| formula | space group | system | theory | remark | surface energy per unit area [J m-2] |
|---|---|---|---|---|---|
| Cs₂Li₂SiO₄ | P1̄, No. 2 | (101) slab | r2SCAN | - | 0.30 |
| Sr2CaMoO6 | P21/c | (111) surface | r2SCAN | - | 1.03 |
| Hf2Zr6Pd3Ag | P4/mmm | (001) surface | r2SCAN | - | 1.38 |
| AgTe₅ | Cmcm, No. 63 | (011) slab | r2SCAN+rVV10 | - | 0.36 |
| Zn₂Mn₃O₈ | P6₃mc, No. 186 | (101̄3) slab | r2SCAN+U | perhaps lowered by a distortion | 1.27 |
| Mn₆Co₆Ga₃Ge | R3m, No. 160 | (112̄3) slab | r2SCAN | - | 2.06 |
| Fe6Ga2B | Fm-3m | (111) surface | r2SCAN | - | 1.80 |
| ZnSnAsP | Cc | (111) surface | r2SCAN+rVV10 | - | 0.96 |
| Bi3SbO7 | P-1 | (110) surface | r2SCAN+rVV10 | - | 0.58 |
| HfTa₃Ga₂ | Fmm2, No. 42 | (133) slab | r2SCAN | - | 2.79 |
| Cd₂ZnTe₂Se | P3m1, No. 156 | (112̄0) slab | r2SCAN+rVV10 | - | 0.39 |
| ordered BeGe₀.₅Si₀.₅N₂ | I4̄, No. 82 | (100) slab | r2SCAN | - | 3.80 |
| CaNi₃Zn₂ | Cmmm, No. 65 | (110) slab, NSP calculation | r2SCAN | - | 1.44 |
| BaSbF5 | Pbcm | (010) surface | r2SCAN | - | 0.26 |
| P₂Cl₄ | P2₁/c, No. 14 | (104) slab | r2SCAN+rVV10 | - | 0.11 |
| BaScO3 | Pm-3m | (211) surface | r2SCAN | - | 0.80 |
| Sb₂Te₃ | Pnma, No. 62 | (101) slab | r2SCAN+rVV10 | - | 0.24 |
| CrMnSi₂ | P2₁, No. 4 | (010) slab | r2SCAN | - | 1.96 |
| ThMoC₂ | Pnma, No. 62 | (001) slab | r2SCAN | - | 1.78 |
| Ca₂SeBr₂ | P3̄m1, No. 164 | (0001) slab | r2SCAN | - | 0.02 |
| Nb₂FeB₂ | P4/mbm, No. 127 | (310) slab | r2SCAN | - | 3.23 |
| Sc₄Pt₇Ga₆ | Im3̄m, No. 229 | (110) slab | r2SCAN | - | 1.70 |
| NaCaBr₃ | R3̄, No. 148 | (011̄2) slab | r2SCAN | - | 0.22 |
| tetragonal CdP₂ | - | (001) slab | r2SCAN | - | 0.49 |
| ReO3-type CaZrF₆ | - | (100) slab | r2SCAN | - | 0.34 |
| Ca₃LaH₈ | Pm3̄m, No. 221 | (221) slab | r2SCAN | - | 0.62 |
| hP12-WB₂ | P6₃/mmc, No. 194 | (202̄3) slab | r2SCAN | - | 2.54 |
| HfWO₄ | C2/m, No. 12 | (201) slab | r2SCAN | perhaps lowered by a distortion | 1.61 |
| ordered Zr₀.₂₅Ti₀.₇₅ | P6₃/mmc, No. 194 | (112̄0) slab | r2SCAN | - | 2.03 |
| Mg₃SbN | Pm3̄m, No. 221 | (110) slab | r2SCAN | - | 1.08 |
| La₂Co₂O₃Se₂ | I4/mmm, No. 139 | (001) slab | r2SCAN | - | 0.86 |
| Ba8Bi4O17 | Cm | (001) surface | r2SCAN | - | 0.64 |